DFT results

BiInSe3 (space group R3m); r²SCAN+rVV10; effective static dielectric constant seen by a point charge: 34.2
chalcopyrite Ga2AsP; r²SCAN; effective static dielectric constant seen by a point charge: 12.4
CuZn2GaTe4 (space group I-42m); r²SCAN+rVV10; effective static dielectric constant seen by a point charge: 11.5
Bi3SbS6 (space group P2_1/m); r²SCAN+rVV10; effective static dielectric constant seen by a point charge: 57.4
Li2Ca6Mg3ZrS12 (space group C2/m); r²SCAN+rVV10; effective static dielectric constant seen by a point charge: 14.6
LiZr2N3 (space group R3m); r²SCAN; effective static dielectric constant seen by a point charge: 29.2
GaSi4C4N (space group C2); r²SCAN; effective static dielectric constant seen by a point charge: 10.1
Pb2CdS3 (space group Pnma); r²SCAN+rVV10; effective static dielectric constant seen by a point charge: 30.5
Hg3Cd2Be5Te10 (space group I-42d); r²SCAN+rVV10; effective static dielectric constant seen by a point charge: 12.6